[HSE06] cesium sodium indium hydride (Cs2NaInH6) (space group Fm-3m): computed largest energy gap near the Fermi level = 2.298 eV, computed occupied-unoccupied gap = 2.298 eV
[BEEF-vdW] Hf2ZrS4Se2 (space group P3m1), Sb_Se (next to 3 Hf), 1 in every 8 substituted (remark: doubtful: it includes the strain energy of another functional's geometry): substitutional energy = 2.4 eV
[rVV10] Sn4PtS2Se8 (space group P3m1): computed occupied-unoccupied gap = 0.000 eV
[HISS] InSb5Te9 (space group Cm), sheet, 1 layer: computed direct band gap = 1.150 eV